Calculated properties

rev-vdW-DF2 gives Zr2Ge in P4/nmm, no. 129 a density of states within about 0.2 eV of the Fermi level of 0.640 states/eV per atom.

r2SCAN gives ScLuLa6O2 in Fm-3m, no. 225 ((001) in-plane biaxial strain of +1%) a volume of 27.6 Å³ per atom.

BEEF-vdW gives InCuIrZr in F-43m, no. 216 (remark: without LO-TO splitting) a highest zone-center phonon frequency of 179 cm⁻¹.

PBEsol gives Pb2HfGeO8 in Cmm2, no. 35 (remark: doubtful: the gap is so narrow that the bands may be inverted) a mean electron effective mass of 0.17 electron masses.